First-principles data

* RbK2AmV2O8 (space group P-3m1): r²SCAN site moments (Am) 5.34 μB, site moments (V) 0.04 μB
* ScCmCl6 (space group C2, No. 5): r²SCAN+rVV10 site moments (Cm) 6.67 μB
* RbPuGeSe3 (space group P2_1/m, No. 11): r²SCAN+rVV10 site moments (Pu) 4.80 μB
* Pd15PtCu4 (space group P4/mmm): r²SCAN site moments (Pt) 0.34 μB
* CdRhF6 (space group R-3, No. 148): r²SCAN site moments (Rh) 0.58 μB, site moments (F) 0.04 μB
* Cu3ZnCo4O12 (space group Im-3, No. 204): r²SCAN+U site moments (Co) 0.03 μB
* Ti3Ni2IrGa3 (space group P-62m, No. 189): r²SCAN site moments (Ti) 0.27 μB, site moments (Ni) 0.23 μB, site moments (Ir) 0.03 μB
* K3MnF6 (space group P21/c): r²SCAN+U site moments (Mn) 3.30 μB
* SrRu3O12 (space group R3c, No. 161): r²SCAN site moments (Ru) 0.25 μB
* SrLaIrO6 (space group P-31c, No. 163): r²SCAN site moments (Ir) 0.77 μB, site moments (O) 0.12 μB
* BaRu(AsO4)2 (space group P-3, No. 147): r²SCAN site moments (Ru) 1.16 μB
* K2NaUBr6 (space group P2_1/c, No. 14): r²SCAN+U site moments (U) 2.78 μB